First-principles data

intermetallic AlRu in Pm-3m, same cell size and shape as HfRu by MACE-MPA-0 (machine-learned potential) => isotropic shear modulus μ (Hill approximation) 62.79 GPa, E_Hill 146.0 GPa, elastic constant C11 189.0 GPa, elastic constant C12 13.65 GPa, elastic constant C44 50.09 GPa, polycrystalline Poisson's ratio ν (Hill average) 0.163; vs observed: unstrained AlRu (B2, Pm-3m): Young's modulus = 267 GPa
ordered Cd0.5Zn0.5Te in P3m1 by DFT (PBEsol) => isotropic shear modulus μ (Hill approximation) 17.53 GPa, E_Hill 46.49 GPa, elastic constant C11 67.37 GPa, elastic constant C12 33.87 GPa, elastic constant C13 28.29 GPa
TiNb2Si6 in C222 by PET-OMAD-S (machine-learned potential) => isotropic shear modulus μ (Hill approximation) 111.7 GPa, E_Hill 269.4 GPa, polycrystalline Poisson's ratio ν (Hill average) 0.206, speed of sound (longitudinal, polycrystalline) 7.602 km s⁻¹, v_t (polycrystal) 4.626 km s⁻¹, Debye temperature Θ_D from the average sound velocity 628.0 K
ordered Rb0.5K0.5BiO2 in C2 by SevenNet-0+D3(BJ) (machine-learned potential) => isotropic shear modulus μ (Hill approximation) 15.73 GPa, E_Hill 39.62 GPa, polycrystalline Poisson's ratio ν (Hill average) 0.260, speed of sound (longitudinal, polycrystalline) 2.788 km s⁻¹, v_t (polycrystal) 1.589 km s⁻¹, Debye temperature Θ_D from the average sound velocity 193.0 K